* gas-phase reaction PH2(NiPr2) → PH2 + NiPr2: CCSD(T)//PBE0-D3(BJ) (remark: not checked against measurements) BDE at 298 K 264.9 kJ/mol
* a 6-atom Ir cluster on bare α-MoO3(010), lowest form found, unreacted with the surface: rev-vdW-DF2 (remark: the same calculation in r2SCAN+rVV10 missed its lab check; rests on an intact structure that is metastable against reacting with the surface) fragmentation energy, N → 4 + 2 atoms, both fragments adsorbed 1.79 eV
* reaction Ni(CH2CHCH2)(Cp)* → Ni(CH2CHCH)(Cp)* + H* on Ni(111): harmonic transition-state theory on optB88-vdW//rev-vdW-DF2 (remark: the same calculation in rev-vdW-DF2 missed its lab check on barriers; the barrier may be too low, as DFT didn't follow the whole path) log10 of the forward rate coefficient in s⁻¹ at 200 °C 7.8, log10 of the forward rate coefficient in s⁻¹ at 300 °C 8.6, log10 of the forward rate coefficient in s⁻¹ at 400 °C 9.2, log10 k_b (s⁻¹ per site, unit coverages) at 300 °C -4.9, log10 of the fraction of gas-phase collisions with the surface that lead to reaction at 300 °C -0.1
* InAl₇N₈ [Cm, No. 8], K replacing Al (K_Al), ordered alloy, Wyckoff position 2a, coordinated by 4 N at an average distance of 1.91 Å: DD-RSH-CAM (remark: this charge state isn't settled) r_min(K–N), charge state q = +1 2.38 Å, K off-site displacement, q = +1 0.06 Å, r_min(K–N), charge state q = -1 2.36 Å, K off-site displacement, q = -1 0.17 Å, r_min(K–N), charge state q = -2 2.40 Å, K off-site displacement, q = -2 0.14 Å
* gas-phase reaction VO(OMe)3 → VO(OMe)2 + OMe: a collision-limit estimate on CCSD(T)//PBE0-D3(BJ) (remark: not checked against measurements) upper limit of log10 k∞ (k∞ in s⁻¹) at 200 °C -21.2, upper limit of log10 k∞ (k∞ in s⁻¹) at 300 °C -14.1, upper limit of log10 k∞ (k∞ in s⁻¹) at 400 °C -9.1
* gaseous HfBr⁺, singlet, cation of: hafnium monobromide: PBE0-D3(BJ)//ωB97X-D3(BJ) singlet-to-triplet electronic energy change 0.13 eV
* amorphous In-Ga-Zn oxide (In:Ga:Zn = 3:1:2), O atom (bonded to 2 In and 1 Ga; 3.31 Å from the defect) at an O vacancy holding one H (charge +1; as H on metal; the missing O was bonded to 1 In and 3 Zn; nearest metals Zn at 2.0 Å, In at 2.1 Å, Zn at 2.4 Å, Zn at 2.5 Å and Zn at 3.4 Å): r2SCAN (remark: such values missed their lab check; a learned potential made the glass) ¹⁷O C_Q 4.83 MHz, quadrupolar asymmetry parameter η_Q 0.26
* Se vacancy with added O near the interface of amorphous HfO2 on monolayer WSe2, 1.6 Å from interface 1, on the WSe₂ monolayer side: HISS (remark: one site in one model; not checked against measurements) passivation reaction energy (negative if exothermic) exchanging atoms with O2 molecules (Fermi level at mid-gap of monolayer WSe2) -4.48 eV, passivation reaction energy (negative if exothermic) from H2O, releasing H2 (Fermi level at mid-gap of monolayer WSe2) -1.72 eV